DFT results

| Crystal | Space group | Case | Method | Result |
|---|---|---|---|---|
| Ti4MoBi(010) slab | C2/m | 6.8 Å film | r2SCAN | density of electronic states g(E) within roughly 0.2 eV on either side of the Fermi level 1.116 states/eV per atom |
| Ti2Nb6GaB7 | Cm | far pair | r2SCAN | density of electronic states g(E) within roughly 0.4 eV on either side of the Fermi level 0.288 states/eV per atom; pair binding energy (negative = bound) 0.032 eV |
| Rb5Hg19 | I4/m | Cd_Hg defect (4-fold site), 1 in 19 | r2SCAN | substitutional energy 0.28 eV |
| HfTaAg(110) slab | P4/nmm | 14.4 Å film | HSE06 | density of electronic states g(E) within roughly 0.2 eV on either side of the Fermi level 0.673 states/eV per atom |
| HfWO5 | Pm | - | r2SCAN | a-axis length 6.405 Å; unit cell dimension b 3.775 Å; lattice constant c 7.417 Å |
| K4H3F(100) slab | I4/mmm | 8.2 Å film | PBEsol | E_surf 0.16 J m⁻² |
| CsCl-type TiRu | - | Mn_Ti defect, 25% Mn | PBEsol+DMFT | maximum PM-phase persistent d-shell moment 3.390 μ_B; maximum equal-time d-shell moment 3.612 μ_B |
| TaVWSi6(010) slab | Fmm2 | 4.0 Å film | r2SCAN | vacuum work function 4.42 eV |